DFT results

| formula | system | theory | Wiberg bond index (WBI) for Cu–O(carboxyl) | WBI_min(Cu–OH2) | largest Cu–water Wiberg bond order |
|---|---|---|---|---|---|
| [Cu(C3H5O3)(H2O)2]⁰(aq) | distorted T-shaped, singlet, ligand bound by 1 carboxyl O, protonated at alcohol O; ligand, in any protonation state: L-lactate | ωB97M-V/SMD//B3LYP-D4 with no outer waters | 0.23 | 0.06 | 0.17 |